amorphous In-Zn oxide (In:Zn = 1:3), O atom (bonded to 4 Zn; 2.75 Å from the defect) at an O vacancy holding one H (charge -1; as H on metal; the missing O was bonded to 1 In and 3 Zn; nearest metals Zn at 1.3 Å, In at 2.0 Å, Zn at 2.1 Å, Zn at 2.3 Å and Zn at 3.1 Å) by HSE06 on r2SCAN geometries (remark: such values missed their lab check; a learned potential made the glass; it may ionize in a larger cell; metals trap two of the electrons, and in HSE06 such forms are almost never as stable as charge +1) → ¹⁷O QCC (C_Q) 1.42 MHz
amorphous gallium zinc oxide with an atomic Ga:Zn ratio of 5:1, O atom (bonded to 3 Ga; 2.65 Å from the defect) at an O vacancy (charge 0; the missing O was bonded to 3 Ga; nearest metals Ga at 1.4 Å, Ga at 1.6 Å, Ga at 2.0 Å, Ga at 2.8 Å and Zn at 3.1 Å) by HSE06 on r2SCAN geometries (remark: such values missed their lab check; a learned potential made the glass) → ¹⁷O QCC (C_Q) 5.87 MHz
amorphous In-Ga oxide (In:Ga = 1:2), O atom (bonded to 1 In and 3 Ga at 1.88 to 2.30 Å), defect-free, quenched sample 4 by r2SCAN with semicore states (remark: such values missed their lab check; a learned potential made the glass) → ¹⁷O QCC (C_Q) 2.87 MHz
amorphous indium gallium oxide with an atomic In:Ga ratio of 1:5, O atom (bonded to 1 In and 2 Ga at 1.81 to 2.12 Å), pristine, quenched model 7 by LAK on r2SCAN geometries (remark: such values missed their lab check; a learned potential made the glass) → ¹⁷O QCC (C_Q) 4.58 MHz